First-principles data

The reaction Ru(tmm)(CO)3 → Ru(tmm)(CO)2* + CO (Ru(tmm)(CO)3 = tricarbonyl(trimethylenemethane)ruthenium) at a full inhibitor layer of methanesulfonic acid (bound by MeSO3H + OH* → CH3SO3* + H2O; 0.7 per nm²) on methyl-terminated amorphous SiO$_{2}$ with residual OH (2.8 Si-CH$_{3}$ and 1.4 OH per nm²), a model of SiOCH (lateral cell area 1.45 nm², under 10 Pa of gas) was studied in transition-state theory on rev-vdW-DF2//r2SCAN+rVV10 (remark: not checked against measurements; one patch of a glass that a learned potential made; the slab may have a lower form; with estimated vibrations), where its common logarithm of the net per-site reaction rate in s⁻¹ at 150 °C, competition from other reactions ignored equals -18.4, its common logarithm of the net per-site reaction rate in s⁻¹ at 250 °C, competition from other reactions ignored equals -15.0 and its common logarithm of the net per-site reaction rate in s⁻¹ at 350 °C, competition from other reactions ignored equals -12.7.

Within transition-state theory on r2SCAN+rVV10, the reaction [C5H6O2]H* + TiCl4 → [C5H6O2]TiCl3* + HCl at a full inhibitor layer of acetylacetone (enol) (bound by Hacac → C5H7O2* + ½ H2; 2.5 per nm²) on bare Ru(0001) (1.57 nm² cell, gas at 10 Pa) (remark: not checked against measurements; from a constrained structure, not a true saddle; the top may be a constrained point on the way into the layer; with estimated vibrations) is found to have a common logarithm of the net per-site reaction rate in s⁻¹ at 150 °C, competition from other reactions ignored of 2.3, a common logarithm of the net per-site reaction rate in s⁻¹ at 250 °C, competition from other reactions ignored of 2.3 and a common logarithm of the net per-site reaction rate in s⁻¹ at 350 °C, competition from other reactions ignored of 2.2.

Within transition-state theory on HSE06-D3(BJ)//r2SCAN+rVV10, the reaction N-H* + SiH(NMe2)3 → N-SiH(NMe2)2* + HNMe2 (SiH(NMe2)3 = tris(dimethylamino)silane) on amorphous Si$_{3}$N$_{4}$ with surface densities of 4.3 NH$_{2}$ and 4.3 NH per nm² (lateral cell area 1.16 nm², under 10 Pa of gas) (remark: r2SCAN+rVV10 missed its lab check on sticking probabilities; its edge-sharing tetrahedra may be unusually reactive; one patch of a glass that a learned potential made; the adsorbed and transition states count from slightly different forms of the surface; the slab has a lower form) is found to have a common logarithm of the net per-site reaction rate in s⁻¹ at 150 °C, competition from other reactions ignored of -7.4, a common logarithm of the net per-site reaction rate in s⁻¹ at 250 °C, competition from other reactions ignored of -6.5, a common logarithm of the net per-site reaction rate in s⁻¹ at 350 °C, competition from other reactions ignored of -5.9 and a common logarithm of the net per-site reaction rate in s⁻¹ at 450 °C, competition from other reactions ignored of -5.4.